Computed values

According to RPBE + transition-state theory with a kT/h prefactor, oxygen vacancy near the a-SiO2/a-InGaZnO4 interface (model 2) (5.4 Å into the amorphous SiO2 from interface 1, total charge 0, reaction: Si-Si + HF → Si-F + H-Si) (remark: one path at one site in one model; not checked against measurements) has a log10 k_f (k_f in s⁻¹, ZPE-corrected) at 125 °C of -9.1, a log10 k_f (k_f in s⁻¹, ZPE-corrected) at 400 °C of 0.1, a base-10 logarithm of the reverse rate constant (s⁻¹) including zero-point energy at 125 °C of -14.4 and a base-10 logarithm of the reverse rate constant (s⁻¹) including zero-point energy at 400 °C of -3.0. At the HSE06 + transition-state theory with a kT/h prefactor level, a Ge dangling bond (backed by three Ge) near the interface of GeO2 on Ge(001) (0.9 Å into the Ge from interface 1, total charge +1, reaction: Ge-H + H in a bond of the channel → bare Ge + H2) (remark: one path at one site in one model; an end point may not be fully relaxed; more than one step, with one saddle converged; the reactants have a lower arrangement; not checked against measurements) shows a log10 k_f (k_f in s⁻¹, ZPE-corrected) at 125 °C of 0.9 and a log10 k_f (k_f in s⁻¹, ZPE-corrected) at 400 °C of 6.0. At the HISS + transition-state theory with a kT/h prefactor level, a silicon dangling bond with three oxygen back bonds near the interface between SiO2 and Si(001) (model 4) (3.3 Å into the amorphous SiO2 from interface 1, total charge 0, reaction: Si• + H2 → Si-H + H) (remark: one path at one site in one model; the same calculation in HSE06 missed its lab check) shows a log10 k_f (k_f in s⁻¹, ZPE-corrected) at 125 °C of 7.7 and a log10 k_f (k_f in s⁻¹, ZPE-corrected) at 400 °C of 10.0. According to HISS + transition-state theory with a kT/h prefactor, O vacancy near the amorphous Al2O3/amorphous InGa3Zn2O8 interface (1.2 Å into the amorphous Al2O3 from interface 1, total charge +2, reaction: H in the O vacancy + H on a nearby anion → the vacancy + H2) (remark: one path at one site in one model; may include a change elsewhere in the stack; not checked against measurements) has a log10 k_f (k_f in s⁻¹, ZPE-corrected) at 125 °C of -8.2, a log10 k_f (k_f in s⁻¹, ZPE-corrected) at 400 °C of 0.6, a base-10 logarithm of the reverse rate constant (s⁻¹) including zero-point energy at 125 °C of 5.1 and a base-10 logarithm of the reverse rate constant (s⁻¹) including zero-point energy at 400 °C of 8.5. According to r2SCAN + transition-state theory with a kT/h prefactor, a regular Si-Si bond near the interface of SiO2 on relaxed Si0.25Ge0.75(001) (0.7 Å into the Si0.25Ge0.75 from interface 2, total charge +1, reaction: Si-H-Si → Si-Si + H on a nearby anion) (remark: one path at one site in one model; not checked against measurements) has a log10 k_f (k_f in s⁻¹, ZPE-corrected) at 125 °C of -10.2 and a log10 k_f (k_f in s⁻¹, ZPE-corrected) at 400 °C of -0.5. At the HSE06 + transition-state theory with a kT/h prefactor level, a Ga DB backed by three N atoms near the interface of Si3N4 with the polar faces of GaN (0.6 Å into the GaN from interface 1, the Ga face, (0001), of GaN against Si3N4, total charge +1, reaction: Ga-H + H on an anion → bare Ga + H2) (remark: one path at one site in one model; not checked against measurements) shows a log10 k_f (k_f in s⁻¹, ZPE-corrected) at 125 °C of 10.3, a log10 k_f (k_f in s⁻¹, ZPE-corrected) at 400 °C of 11.6, a base-10 logarithm of the reverse rate constant (s⁻¹) including zero-point energy at 125 °C of 1.6 and a base-10 logarithm of the reverse rate constant (s⁻¹) including zero-point energy at 400 °C of 6.4. According to r2SCAN+rVV10 + transition-state theory with a kT/h prefactor, a Si dangling bond (backed by two O and one Si) near the interface of SiO2 on Si0.75Ge0.25(110) strained to Si (1.4 Å into the amorphous SiO2 from interface 1, total charge 0, reaction: Si• + HCl → Si-Cl + H) (remark: one path at one site in one model; not checked against measurements) has a log10 k_f (k_f in s⁻¹, ZPE-corrected) at 125 °C of 7.3, a log10 k_f (k_f in s⁻¹, ZPE-corrected) at 400 °C of 9.8, a base-10 logarithm of the reverse rate constant (s⁻¹) including zero-point energy at 125 °C of 4.6 and a base-10 logarithm of the reverse rate constant (s⁻¹) including zero-point energy at 400 °C of 8.3. At the RPBE + transition-state theory with a kT/h prefactor level, a regular Al-O bond near the interface of amorphous Al2O3 on amorphous InGaZn4O7 (1.3 Å into the amorphous Al2O3 from interface 2, total charge 0, reaction: among the atoms of Al-O + HF, a step that breaks Ga-O, In-O, Zn-F, Zn-O, O-Al, O-H, Al-O and Al-O and forms In-O, Zn-O, O-Al, O-H, O-Al, Al-O, Al-F and Al-F) (remark: one path at one site in one model; a more direct path may be much lower; more than one step, with one saddle converged; not checked against measurements) shows a log10 k_f (k_f in s⁻¹, ZPE-corrected) at 125 °C of -6.5, a log10 k_f (k_f in s⁻¹, ZPE-corrected) at 400 °C of 1.7, a base-10 logarithm of the reverse rate constant (s⁻¹) including zero-point energy at 125 °C of -5.2 and a base-10 logarithm of the reverse rate constant (s⁻¹) including zero-point energy at 400 °C of 2.4. According to HISS + transition-state theory with a kT/h prefactor, O vacancy near the amorphous HfO2/amorphous In2O3 interface (0.3 Å into the amorphous In2O3 from interface 2, total charge +1, reaction: H in the O vacancy → the vacancy + H on a nearby anion) (remark: one path at one site in one model; not checked against measurements) has a log10 k_f (k_f in s⁻¹, ZPE-corrected) at 125 °C of -9.1 and a log10 k_f (k_f in s⁻¹, ZPE-corrected) at 400 °C of 0.1. At the r2SCAN+rVV10 + transition-state theory with a kT/h prefactor level, a near-interface As dangling bond backed by Al, Ga and In (one each) in an Al2O3 on As-terminated In0.5Ga0.5As(001) stack (1.1 Å into the In0.5Ga0.5As from interface 1, the upper As-terminated (001) face of In0.5Ga0.5As against Al2O3, total charge 0, reaction: among the atoms of As• + H2O, a step that breaks O-H and forms As-H) (remark: one path at one site in one model; a more direct path may be much lower; may include a change elsewhere in the stack; not checked against measurements) shows a log10 k_f (k_f in s⁻¹, ZPE-corrected) at 125 °C of 10.6 and a log10 k_f (k_f in s⁻¹, ZPE-corrected) at 400 °C of 11.8. According to r2SCAN + transition-state theory with a kT/h prefactor, an O vacancy near the interface of amorphous Al2O3 on bixbyite In2O3(001) (0.0 Å into the bixbyite In2O3 from interface 1, total charge +1, reaction: H in the O vacancy → the vacancy + H on a nearby anion) (remark: one path at one site in one model; not checked against measurements) has a log10 k_f (k_f in s⁻¹, ZPE-corrected) at 125 °C of -11.0 and a log10 k_f (k_f in s⁻¹, ZPE-corrected) at 400 °C of -1.0. At the r2SCAN + transition-state theory with a kT/h prefactor level, an O vacancy near the interface of HfO2/SiO2 on Si(110) (1.2 Å into the amorphous SiO2 from interface 1, the upper (110) face of Si against SiO2, total charge 0, reaction: Si-Si + H2 → Si-H + H-Si) (remark: one path at one site in one model; not checked against measurements) shows a log10 k_f (k_f in s⁻¹, ZPE-corrected) at 125 °C of -3.4, a log10 k_f (k_f in s⁻¹, ZPE-corrected) at 400 °C of 3.5, a base-10 logarithm of the reverse rate constant (s⁻¹) including zero-point energy at 125 °C of -18.5 and a base-10 logarithm of the reverse rate constant (s⁻¹) including zero-point energy at 400 °C of -5.4. At the HSE06 + transition-state theory with a kT/h prefactor level, a C dangling-bond center (C occupying an outermost-layer Si site, three back bonds to C) near the interface in model 4 of SiO2 on the (0001) and (000-1) faces of 4H-SiC (0.9 Å into the 4H-SiC from interface 1, the Si face, (0001), of 4H-SiC against SiO2, total charge +1, reaction: C-H + H on an anion → bare C + H2) (remark: one path at one site in one model; the reactants have a lower arrangement; this method missed its lab check) shows a log10 k_f (k_f in s⁻¹, ZPE-corrected) at 125 °C of -9.5 and a log10 k_f (k_f in s⁻¹, ZPE-corrected) at 400 °C of -0.1. According to r2SCAN+rVV10 + transition-state theory with a kT/h prefactor, a Si₂Ge≡Ge• centre near the SiO2/relaxed Si0.5Ge0.5(001) interface (0.5 Å into the Si0.5Ge0.5 from interface 2, total charge 0, reaction: Ge• + H2 → Ge-H + H) (remark: one path at one site in one model; the released atom ends up bonded, not free; more than one step, with one saddle converged; the same calculation in HSE06 missed its lab check) has a log10 k_f (k_f in s⁻¹, ZPE-corrected) at 125 °C of -4.7 and a log10 k_f (k_f in s⁻¹, ZPE-corrected) at 400 °C of 2.8. At the HISS + transition-state theory with a kT/h prefactor level, an O vacancy near the interface of amorphous HfO2 on amorphous InGa3Zn2O8 (0.7 Å into the amorphous InGa3Zn2O8 from interface 2, total charge +1, reaction: H in the O vacancy → the vacancy + H on a nearby anion) (remark: one path at one site in one model; may include a change elsewhere in the stack; not checked against measurements) shows a log10 k_f (k_f in s⁻¹, ZPE-corrected) at 125 °C of -3.0 and a log10 k_f (k_f in s⁻¹, ZPE-corrected) at 400 °C of 3.7. According to r2SCAN + transition-state theory with a kT/h prefactor, an O vacancy near the interface of monoclinic HfO2(001) on amorphous SiO2 (0.7 Å into the monoclinic HfO2 from interface 1, total charge +1, reaction: H in the O vacancy → the vacancy + H on a nearby anion) (remark: one path at one site in one model; not checked against measurements) has a log10 k_f (k_f in s⁻¹, ZPE-corrected) at 125 °C of -32.9 and a log10 k_f (k_f in s⁻¹, ZPE-corrected) at 400 °C of -13.9. At the HSE06 + transition-state theory with a kT/h prefactor level, an N DB with two Si back bonds near the Si3N4/(001) Si interface (1.6 Å into the amorphous Si3N4 from interface 1, total charge 0, reaction: N-H + H′2 → N-H′ + HH′) (remark: one path at one site in one model; an end point may not be fully relaxed; more than one step, with one saddle converged; not checked against measurements) shows a log10 k_f (k_f in s⁻¹, ZPE-corrected) at 125 °C of -14.8, a log10 k_f (k_f in s⁻¹, ZPE-corrected) at 400 °C of -3.2, a base-10 logarithm of the reverse rate constant (s⁻¹) including zero-point energy at 125 °C of -14.8 and a base-10 logarithm of the reverse rate constant (s⁻¹) including zero-point energy at 400 °C of -3.2. According to HISS + transition-state theory with a kT/h prefactor, an O vacancy near the interface of amorphous Al2O3 on amorphous In3GaZn2O8 (0.4 Å into the amorphous In3GaZn2O8 from interface 1, total charge 0, reaction: the O vacancy + H2 → 2 H on its cations) (remark: one path at one site in one model; not checked against measurements) has a log10 k_f (k_f in s⁻¹, ZPE-corrected) at 125 °C of 2.1, a log10 k_f (k_f in s⁻¹, ZPE-corrected) at 400 °C of 6.7, a base-10 logarithm of the reverse rate constant (s⁻¹) including zero-point energy at 125 °C of -6.8 and a base-10 logarithm of the reverse rate constant (s⁻¹) including zero-point energy at 400 °C of 1.5. At the HISS + transition-state theory with a kT/h prefactor level, an O vacancy near the interface of amorphous Al2O3 on amorphous InGaZnO4 (0.2 Å into the amorphous InGaZnO4 from interface 1, total charge +1, reaction: H in the O vacancy → the vacancy + H on a nearby anion) (remark: one path at one site in one model; not checked against measurements) shows a log10 k_f (k_f in s⁻¹, ZPE-corrected) at 125 °C of -11.9 and a log10 k_f (k_f in s⁻¹, ZPE-corrected) at 400 °C of -1.5. At the HISS + transition-state theory with a kT/h prefactor level, O vacancy near the amorphous HfO2/amorphous In3GaZn2O8 interface (0.5 Å into the amorphous In3GaZn2O8 from interface 1, total charge +2, reaction: H in the O vacancy + H on a nearby anion → the vacancy + H2) (remark: one path at one site in one model; the reactants have a lower arrangement; not checked against measurements) shows a log10 k_f (k_f in s⁻¹, ZPE-corrected) at 125 °C of 2.0 and a log10 k_f (k_f in s⁻¹, ZPE-corrected) at 400 °C of 6.7. At the HISS + transition-state theory with a kT/h prefactor level, a Si3≡Si• dangling bond near the HfO2/Si(001) interface (0.6 Å into the Si from interface 1, the upper (001) face of Si against HfO2, total charge 0, reaction: Si-H → H in one of that atom's back bonds) (remark: one path at one site in one model; the same calculation in HSE06 missed its lab check) shows a log10 k_f (k_f in s⁻¹, ZPE-corrected) at 125 °C of -7.2 and a log10 k_f (k_f in s⁻¹, ZPE-corrected) at 400 °C of 1.3. According to r2SCAN + transition-state theory with a kT/h prefactor, a Si3≡Si• dangling bond near the Al2O3/Si(001) interface (0.9 Å into the Si from interface 1, the upper (001) face of Si against Al2O3, total charge 0, reaction: Si-H → H in one of that atom's back bonds) (remark: one path at one site in one model; the same calculation in HSE06 missed its lab check) has a log10 k_f (k_f in s⁻¹, ZPE-corrected) at 125 °C of -7.5, a log10 k_f (k_f in s⁻¹, ZPE-corrected) at 400 °C of 1.1, a base-10 logarithm of the reverse rate constant (s⁻¹) including zero-point energy at 125 °C of 4.6 and a base-10 logarithm of the reverse rate constant (s⁻¹) including zero-point energy at 400 °C of 8.2. At the r2SCAN+rVV10 + transition-state theory with a kT/h prefactor level, a threefold-coordinated Si atom bonded to two Ge and one O close to the interface between a HfO2/SiO2 bilayer and Si0.75Ge0.25(001) epitaxially strained to Si (0.4 Å into the Si0.75Ge0.25 from interface 4, the lower (001) face of Si0.75Ge0.25 against SiO2, total charge 0, reaction: Si• + HCl → Si-Cl + H) (remark: one path at one site in one model; the released atom ends up bonded, not free; not checked against measurements) shows a log10 k_f (k_f in s⁻¹, ZPE-corrected) at 125 °C of 3.4 and a log10 k_f (k_f in s⁻¹, ZPE-corrected) at 400 °C of 7.5. At the HISS + transition-state theory with a kT/h prefactor level, an N dangling bond (backed by two Ga and one Al) near the interface of Al2O3 on Al0.25Ga0.75N(0001) (1.1 Å into the Al0.25Ga0.75N from interface 2, the N face, (000-1), of Al0.25Ga0.75N against Al2O3, total charge +1, reaction: among the atoms of N-H + H on an anion, a step that breaks N-H and O-H and forms N-H and O-H) (remark: one path at one site in one model; a more direct path may be much lower; more than one step, with one saddle converged; not checked against measurements) shows a log10 k_f (k_f in s⁻¹, ZPE-corrected) at 125 °C of 3.3, a log10 k_f (k_f in s⁻¹, ZPE-corrected) at 400 °C of 7.5, a base-10 logarithm of the reverse rate constant (s⁻¹) including zero-point energy at 125 °C of 3.3 and a base-10 logarithm of the reverse rate constant (s⁻¹) including zero-point energy at 400 °C of 7.5.